## α-quartz SiO2(0001) with 9.7 geminal silanols per nm², reaction O-H* + WF6 → O-WF5* + HF (first ligand exchange), 1.44 nm² cell
transition-state theory on rev-vdW-DF2//r²SCAN+rVV10 results
remark: r2SCAN+rVV10 missed its lab check on barriers; a lower path may exist
log10 of the rate constant of crossing the barrier in s⁻¹ (from the adsorbed state, 300 °C): 3.3
log10 of the rate constant of crossing the barrier in s⁻¹ (from the adsorbed state, 400 °C): 4.4

## amorphous indium gallium zinc oxide with an atomic ratio of In:Ga:Zn = 1:3:2, Ga atom (bonded to 4 O; 3.30 Å from the defect) at an O vacancy with one H 3.8 Å away (charge -1; as H on metal; the missing O was bonded to 3 Ga; the metals nearest to the vacant site are Ga at 1.4 Å, In at 2.1 Å, Zn at 2.4 Å, Ga at 3.3 Å and Ga at 3.4 Å)
HSE06 on r²SCAN geometries results
remark: such values missed their lab check; a learned potential made the glass; metals trap two of the electrons, and in HSE06 such forms are almost never as stable as charge +1
quadrupole coupling C_Q of ⁷¹Ga: -14.2 MHz

## gaseous Cu(acac)(C2Me2), name: (acetylacetonato)(2-butyne)copper
ωB97M-V//ωB97X-D3(BJ) results
remark: not checked against measurements
vertical ionization energy: 7.87 eV

## clean nickel (111) surface, ordered monolayer of the phosphonic acid C2H7O3P (R-PO(OH)2 → RPO3H* + ½ H2, R = ethyl), 3.21 molecules per nm², 1 per cell
r²SCAN+rVV10 on rev-vdW-DF2 geometries results
remark: not checked against measurements; uncertain by about 0.2 μB
change in the ferromagnetic slab's spin moment on coating: 0.2 μB per molecule

## zircon-type HfSiO4, complex formed by substitutional F on the O site and substitutional P on the Si site, charge +1, spin 1/2, about Cs symmetry
r²SCAN on HSE06 geometries results
remark: this charge is never the stable one
net spin on all the F atoms: 0.00 electrons
net spin on all the Hf atoms: 0.03 electrons
net spin on all the O atoms: 0.45 electrons
net spin on all the P atoms: 0.50 electrons
net spin on all the Si atoms: 0.02 electrons

## monoclinic HfO2 (P21/c, No. 14), complex formed by substitutional Sn on the Hf site and H at an interstitial site, net spin 0 μB at charge -1 and 1 μB at charge -2, in a metastable form at charge -1
r2SCAN results
remark: one charge is never the lowest (negative U); the pair isn't bound at some charges
mass-weighted displacement ΔQ between the charge states (-1/-2): 2.20 amu^½ Å
largest displacement of an atom between the charge states (-1/-2): 0.19 Å

## a-Al2O3/a-InGaZnO4 stack, Al atom (bonded to 4 O at 1.75 to 1.99 Å; 3.8 Å from the defect's centre; 2.9 Å into the amorphous Al2O3 from the interface) at an O vacancy with added F (charge +1; 0.9 Å into the amorphous Al2O3 from the interface) in a stack
PBEsol ΔSCF on HSE06 geometries results
remark: atoms' shifts narrowly missed their lab check; one small model of the interface; includes a wider rearrangement of the stack; atoms move off their sites; the frozen core made Al's shifts 12% off in test molecules
core-level Al 2p binding-energy shift (relative to the same atom without the defect): 1.00 eV
initial-state part of the Al 2p shift (relative to the same atom without the defect): 1.03 eV
final-state (screening) part of the Al 2p shift (relative to the same atom without the defect): -0.03 eV

## sapphire (Al2O3), complex formed by substitutional Hf on the Al site and substitutional Zn on the Al site, charge +1, spin 1/2, about C1 symmetry, nucleus: O with 3 Al at 1.88 to 1.99 Å and 1 Zn at 1.95 Å, with the most spin
DD-PBE0 on HSE06 geometries results
remark: HSE06, which gave the structure, may spread the hole too far
isotropic ¹⁷O hyperfine coupling a: -35.5 MHz
axial ¹⁷O hyperfine coupling b (A∥ = a + 2b): -76.5 MHz
quadrupole coupling eQVzz/h of ¹⁷O: -9.84 MHz
net spin on the atom (in its Voronoi cell): 0.462 electrons

## orthorhombic Hf0.5Zr0.5O2(100) on amorphous SiO2, Hf atom (bonded to 5 O at 1.99 to 2.46 Å and 2 F at 2.16 to 2.26 Å; bonded to the added F; 0.7 Å into the orthorhombic Hf0.5Zr0.5O2 from the interface) at an O vacancy with added 2 F (charge 0; 0.7 Å into the orthorhombic Hf0.5Zr0.5O2 from the interface) in a stack
r²SCAN ΔSCF on HSE06 geometries results
remark: atoms' shifts narrowly missed their lab check; one small model of the interface; the alloy is an ordered stand-in; the frozen core made Hf's shifts 21% too large in test molecules
core-level Hf 4f binding-energy shift (relative to the mean line inside the orthorhombic Hf0.5Zr0.5O2 without the defect): 0.94 eV

## β-Si3N4(10-10) surface terminated with 4.5 NH2 and 4.5 NH per nm², band of the Si-N stretch of NH2 bonded to Si (mixed with the motion of the slab's own bonds; one mode per cell) at the reacting site after the step N-H* + SiMe3(NMe2) → N-SiMe3* + HNMe2, 1.3 nm² cell
rev-vdW-DF2 results
remark: such values missed their lab check in r2SCAN+rVV10; the product may have lower forms
harmonic wavenumber: 811 cm-1

## the first transition state in the aqueous cleavage of the Hf-O bond of Hf(OH)3-OHf(OH)3 (a cluster model of HfO2) by H3PO4, 6 further explicit waters, etchant at 1 mol/L, a path on which the metal first binds the new group; at this point: Hf-O forms
ωB97M-V/SMD//B3LYP-D4 results
Hf-O Wiberg bond order (bond to the leaving group): 0.47
intrinsic atomic orbital charge on the central Hf: 1.75 e
intrinsic atomic orbital charge on the leaving O: -0.80 e
Hf-O Wiberg bond order (forming bond): 0.16

## amorphous indium zinc oxide with an atomic In:Zn ratio of 2:1, O atom (bonded to 4 Zn; 2.41 Å from the defect) at interstitial H (charge -1; as a hydroxyl; nearest metals Zn at 2.5 Å, In at 2.5 Å, Zn at 2.5 Å, In at 2.9 Å and Zn at 3.1 Å)
HSE06 on r²SCAN geometries results
remark: such values missed their lab check; a learned potential made the glass; it may ionize in a larger cell; metals trap two of the electrons, and in HSE06 such forms are almost never as stable as charge +1
quadrupole coupling C_Q of ¹⁷O: 2.54 MHz

## one V atom on free-standing pristine monolayer 1T-PtS2
HSE06+rVV10 on r²SCAN+rVV10 geometries results
remark: the same calculation in r2SCAN+rVV10 missed its lab check; at its deepest site the atom has taken the place of one Pt, which it pushed off
binding energy (at its deepest site, against the free atom, positive if bound): 4.13 eV

## amorphous In-Ga-Zn oxide (In:Ga:Zn = 1:3:6), O atom (neighbours Ga at 1.85 Å (which has 4 O), Ga at 1.86 Å (4 O), Zn at 1.95 Å (4 O); 3.64 Å from the defect) at an O vacancy holding two H (charge 0; as two H on metals; the missing O was bonded to 1 Ga and 3 Zn; nearest metals Ga at 1.6 Å, Zn at 2.1 Å, Zn at 2.2 Å, Zn at 2.7 Å and Zn at 3.4 Å)
LAK ΔSCF on r²SCAN geometries results
remark: not checked against measurements; a learned potential made the glass
core-level O 1s binding-energy shift (relative to its element's mean in the defect-free film): 0.39 eV

## zinc-blende AlAs (F-43m, No. 216), Al on the As site, net spin 0 μB at charge +4 and 1 μB at charge +3
DD-r²SCAN results
remark: one charge is never the lowest (negative U); such values missed their lab check
vertical emission energy if radiative (electron capture at charge +4): 1.63 eV
vertical photoionization energy (hole release from charge +4): 0.71 eV

## cation-anion co-doped m-ZrO2 (P21/c), V on 3.12% of cation sites, N on 1.56% of anion sites, stress-free, one quasi-random Zr31VO63N cell
HSE06 results
mean static permittivity (at fixed strain): 19.8
lowest principal static permittivity (at fixed strain): 17.1
middle principal static permittivity (at fixed strain): 20.7
highest principal static permittivity (at fixed strain): 21.6

## zinc-blende CdTe (F-43m), As on Cd's site, in the growth that favours it most, with chemical potentials relative to the elements of 0 eV for As and -1.02 eV for Cd
r²SCAN+rVV10 with HSE06 band edges + a polaron self-interaction correction results
remark: not checked against measurements
formation energy with Fermi level at valence band top (charge 0): 1.51 eV

## the reaction Cu(dmap)* → Cu(CH3N(CH2)CH2CH(CH3)O)* + H* on Al/Cu-terminated θ-CuAl2(101), dmap: 1-dimethylamino-2-propoxide
harmonic transition-state theory on optB88-vdW//rev-vdW-DF2 results
remark: the same calculation in rev-vdW-DF2 missed its lab check on barriers; the surface itself rearranges
log10 of the backward rate constant in s⁻¹ (300 °C, per site at unit coverages): -0.3

## one O atom on free-standing monolayer 1H-WSe2 with two Se vacancies, one in each face and as close as they can be
r²SCAN+rVV10 results
remark: r2SCAN+rVV10 missed the one such barrier measured; bonds of the sheet break open
energy relative to the free atom (at the transition state for passing through): -5.49 eV
energy relative to ½ O2 (at the transition state for passing through): -2.69 eV
energy relative to an adatom on the pristine sheet (at the transition state for passing through): -3.11 eV

## beta-Ga2O3 (C2/m, No. 12), complex formed by substitutional Be on the Ga site and substitutional Ti on the Ga site, charge +1, spin 1/2, on the Ga site with 4 O at a mean 1.84 Å and the Ga site with 6 O at a mean 2.00 Å, about Cs symmetry, nucleus: Ga with 4 O at 1.83 to 1.88 Å, 3.35 Å from the atom with the most spin, mean of 2 alike
HSE06 results
remark: the isotropic part lacks core polarization
principal ⁶⁹Ga hyperfine value (smallest in size): -2.41 MHz
principal ⁶⁹Ga hyperfine value (middle in size): -3.59 MHz
principal ⁶⁹Ga hyperfine value (largest in size): -3.75 MHz

## I_Ni in NiSi(010) (Ni/Si-terminated, site depth 3.3 Å), axes b < a < c
BEEF-vdW on rescaled rev-vdW-DF2 geometries results
remark: the same calculation in rev-vdW-DF2 missed its lab check on pure metals; metastable, as a structure with a displaced host atom lies over 1 eV lower
substitution energy (I taken from gaseous HI minus ½ H2, Ni returned to ferromagnetic solid Ni): 5.95 eV

## reaction RhCl* → Rh* + Cl* on Si-terminated MnP-type RhSi(011) (axes b < a < c) precovered with 7.6 Cl per nm², 1.58 nm² cell
RPBE//rev-vdW-DF2 results
remark: the surface itself rearranges; the layer rearranges into a higher form than its reference, and a lower one may exist; the barrier may be too high, as the path starts above the reactants' lowest state; no saddle, and the path may rise further
energy of the proposed path's top above the adsorbed reactant: 2.73 eV

## Ti3AlC(001)/m-HfO2(001)/Ti3AlC(001) stack, Ti atom (bonded to 1 C at 2.13 Å, 4 Al at 2.68 to 3.00 Å and 1 Hf at 3.19 Å; 2.9 Å from the defect's centre; in the electrode's outer plane) at F on O's site (2.7 Å into the monoclinic HfO2(001) from the electrode's outer plane) in a stack
LAK ΔSCF on r²SCAN geometries results
remark: atoms' shifts narrowly missed their lab check; one small model of the interface; atoms move off their sites; the stack's own moments are left out
core-level Ti 2p binding-energy shift (relative to the same atom without the defect): -0.29 eV

## amorphous indium gallium oxide with an atomic In:Ga ratio of 2:1, Ga atom (bonded to 4 O; 2.51 Å from the defect) at interstitial H (charge -1; as H on metal; nearest metals Ga at 1.8 Å, In at 1.9 Å, Ga at 2.5 Å, Ga at 2.9 Å and Ga at 3.1 Å)
HSE06 on r²SCAN geometries results
remark: such values missed their lab check; a learned potential made the glass; usually not the lowest form at this charge
quadrupole coupling C_Q of ⁷¹Ga: -10.9 MHz